Calculated properties

[r2SCAN] a-InGaZnO4 obtained at a quenching rate of 270 K ps⁻¹, O atom (bonded to 1 In and 3 Ga at 1.92 to 2.19 Å), melt-quench model no. 4, without defects (remark: such values missed their lab check; a learned potential made the glass): quadrupole coupling C_Q of ¹⁷O = -1.37 MHz, field-gradient asymmetry η = 0.89
[HSE06 on r2SCAN geometries] amorphous In-Ga-Zn-O (In:Ga:Zn = 5:1:3), O atom (bonded to 3 In and 1 Zn; 2.80 Å from the defect) at an O vacancy (charge 0; the missing O was bonded to 4 In; nearest metals In at 1.7 Å, In at 1.9 Å, In at 2.1 Å, In at 2.6 Å and Zn at 3.2 Å) (remark: such values missed their lab check; a learned potential made the glass; it may ionize in a larger cell): quadrupole coupling C_Q of ¹⁷O = 2.45 MHz
[r2SCAN with semicore states] amorphous In-Ga-Zn oxide (In:Ga:Zn = 3:1:1), O atom (bonded to 3 In at 2.12 to 2.14 Å), defect-free, quenched sample 4 (remark: such values missed their lab check; a learned potential made the glass): quadrupole coupling C_Q of ¹⁷O = 4.63 MHz
[r2SCAN] amorphous In-Ga oxide (In:Ga = 3:1), O atom (bonded to 3 In; 3.47 Å from the defect) at interstitial H (charge +1; as a hydroxyl; nearest metals In at 2.6 Å, In at 2.7 Å, In at 2.8 Å, Ga at 2.9 Å and In at 3.5 Å) (remark: such values missed their lab check; a learned potential made the glass): quadrupole coupling C_Q of ¹⁷O = 5.46 MHz, field-gradient asymmetry η = 0.29
[r2SCAN with semicore states] amorphous In-Ga-Zn-O (In:Ga:Zn = 1:1:2), O atom (bonded to 2 Ga and 1 Zn at 1.85 to 1.95 Å), melt-quench model no. 3, without defects (remark: such values missed their lab check; a learned potential made the glass): quadrupole coupling C_Q of ¹⁷O = 3.52 MHz
[LAK on r2SCAN geometries] non-crystalline In-Zn oxide of metal composition In:Zn = 5:1, O atom (bonded to 1 In and 2 Zn; 3.29 Å from the defect) at interstitial H (charge +1; as a hydroxyl; nearest metals Zn at 2.6 Å, In at 2.7 Å, Zn at 2.8 Å, In at 2.9 Å and In at 3.2 Å) (remark: such values missed their lab check; a learned potential made the glass): quadrupole coupling C_Q of ¹⁷O = 4.90 MHz